formula	symmetry	case	functional	magnetic moment [Bohr magnetons per atom]
strontium lead neodymium oxide SrPbNd4O8	Amm2	+3% biaxial strain in the (010) plane, other dimensions held	GGA-PBE	0.86
MnFePd3Ni3	P4mm	-	DFT-LDA	1.15
VSr3O4F	I4/mcm	-	PBE+U	0.22
Mn2SnS4	Cmmm	+2.4% biaxial strain in the (001) plane, other dimensions held	r²SCAN	0.00